DFT results

| Formula | Space group | Functional | Density of electronic states g(E) within roughly 0.4 eV on either side of the Fermi level [states/eV per atom] |
|---|---|---|---|
| Sn2GeSi2 | P-1 | PBEsol | 0.107 |
| NbVC | P3m1 | r²SCAN-L | 0.580 |